DFT results

[r2SCAN with HSE06's shift] glassy In2O3-GeO2-SnO2-WO3 (molar ratio 37.9:29:19.3:13.8) (remark: a learned potential made the glass): theoretical Tauc gap = 3.14 eV, refractive index at 633 nm = 2.011
[r2SCAN+rVV10] glassy Te55Se24Ge21 (remark: a learned potential made the glass): density = 5.059 g/cm³, Young's modulus = 17.6 GPa, mean coordination = 2.46, mean bond length = 2.589 Å, formation energy = -0.00934 eV/atom
[hybrid DFT (HSE06)] amorphous Si90Mg10 oxynitride with 6% N (remark: a learned potential made the glass): theoretical gap with tail states = 5.25 eV
[DFT (r2SCAN)] glassy La2O3-TiO2 (molar ratio 49.3:50.7) (remark: a learned potential made the glass): static dielectric constant = 23.0